SOGGA predicts that the (10-11) surface of AgCu2Sn4 [R-3m] (3.7 Å film) has a WF of 4.25 eV.

DFT (PBEsol) predicts that the (110) surface of Rh2CoSe6 [C2/m] (10.7 Å film) has a WF of 5.29 eV.

optB88-vdW gives Ca3PdNi(010) surface [P21/m] (4.2 Å film) a WF of 1.93 eV.

optB88-vdW predicts that Ba2As(100) surface [I4/mmm] (7.4 Å film) has a WF of 2.74 eV.

BEEF-vdW gives Ni5Sn(100) surface [Cmmm] (7.3 Å film) a WF of 4.91 eV.

HISS gives ZrTi2VN4(11-20) surface [R-3m] (4.5 Å film) a WF of 2.98 eV.

DFT (PBEsol) predicts that Mg3RhAg2(10-10) surface [P-3m1] (3.9 Å film) (remark: doubtful) has a WF of 3.31 eV.

HSE06 hybrid DFT predicts that the (100) surface of Au8Zn2Sn [C2/m] (14.1 Å film) has a WF of 4.62 eV.

DFT (PBEsol) predicts that VRh2Pt(100) surface [Ama2] (4.3 Å film) has a WF of 5.22 eV.

DFT-LDA predicts that the (110) surface of La2ScZn [P4mm] (10.0 Å film) has a WF of 3.18 eV.

HISS gives a (100)-oriented film of BaMgGa3 (about 14 Å thick) a WF of 3.48 eV.

DFT (PBEsol) gives the (001) surface of Au2Ga5 [C2/c] (4.9 Å film) a WF of 4.46 eV.

DFT (PBEsol) predicts that the (110) surface of Rb2LaOsO6 [Fm-3m] (9.0 Å film) has a WF of 3.80 eV.

HSE06 hybrid DFT predicts that LaPd2Sn2(010) surface [C2/m] (10.2 Å film) has a WF of 3.85 eV.

r2SCAN meta-GGA gives Y2PtGa2(010) surface [C2/m] (8.5 Å film) (remark: doubtful: the cells may differ in a second way, such as a distortion that only some of them made, so their differences needn't come from the stated change) a WF of 3.79 eV.

r2SCAN meta-GGA predicts that YAu2(001) surface [I4/mmm] (8.9 Å film) has a WF of 4.66 eV.

DFT (PBEsol) predicts that Hf2Ti3Ge4(100) surface [P21/c] (12.9 Å film) has a WF of 4.86 eV.

DFT (PBEsol) predicts that PdNiGe2(010) surface [P21/m] (7.0 Å film) has a WF of 4.59 eV.

DFT (PBEsol) predicts that Ti3Ga2N(001) surface [P4132] (10.2 Å film) has a WF of 3.81 eV.

r2SCAN meta-GGA gives MnBiO4(010) surface [Cmmm] (10.1 Å film) a WF of 6.11 eV.

r2SCAN meta-GGA predicts that Fe8Zn(100) surface [I4/mmm] (8.4 Å film) has a WF of 3.84 eV.

r2SCAN meta-GGA predicts that the (100) surface of MoCoP [Pnma] (11.5 Å film) has a WF of 4.94 eV.

DFT (PBEsol) gives ZrPd5In4(110) surface [P4/mmm] (9.4 Å film) a WF of 4.39 eV.

vdW-DF3-opt1 gives CaRhIrSn2(100) surface [P4/nmm] (6.6 Å film) a WF of 4.16 eV.

r2SCAN meta-GGA gives a (10-10) film of CrPdP (about 11 Å thick, with W for the outermost Cr) a WF of 4.58 eV.

HSEsol predicts that a (100)-oriented film of Ta4N5 (about 14 Å thick) has a WF of 3.00 eV.

DFT (PBEsol) gives TiCoAl2(11-20) surface [R-3m] (8.3 Å film) a WF of 3.81 eV.

r2SCAN meta-GGA gives the (110) surface of HfTaW2Si2 [Fmm2] (6.5 Å film) a WF of 4.12 eV.

DFT-LDA predicts that a (110)-oriented film of MgHfZrAg (about 9 Å thick, with Au for the outermost Ag) has a WF of 3.98 eV.

WC gives the (110) surface of LaNi3Zn2 [Cmcm] (18.4 Å film) a WF of 2.92 eV.

DFT (PBEsol) gives La6RhCo2(11-20) surface [P-31m] (13.9 Å film) a WF of 2.65 eV.

DFT (PBEsol) predicts that the (100) surface of TaTi2Si3 [P2/m] (5.6 Å film) has a WF of 3.59 eV.